Computed values

r²SCAN gives melt-quenched amorphous (SnO2)0.532(In2O3)0.156(ZrO2)0.312 (remark: a learned potential made the glass) an ε(0) of 16.7.
r²SCAN gives amorphous Mg50Si50 oxynitride with 40% N (remark: a learned potential made the glass) an ε(0) of 8.95.
r²SCAN gives amorphous Ti48Nb36Ta16 oxide (remark: a learned potential made the glass) an ε(0) of 24.7.
r²SCAN gives a-Si0.77Ba0.23O1.77 (remark: a learned potential made the glass) an ε(0) of 6.76.